DFT results

(Ga + V)-doped rutile TiO₂ (8-f.u. cell, Ti sites substituted with 1 Ga and 1 V) (most stable configuration found, fully relaxed cell, P1 symmetry, parent rutile axes a ≤ b, monodomain response at 0 K and fixed strain) was studied in DFT-LDA (remark: the same calculation in r2SCAN+rVV10 missed its lab check; the cell is polar, so this may be a frozen ferroelectric's response; undoped rutile TiO2 comes out much too soft), where its orientationally averaged static dielectric constant equals 66.1, its static dielectric constant along a equals 60.8, its static relative permittivity along the b axis equals 66.1 and its static permittivity parallel to the c axis equals 71.3.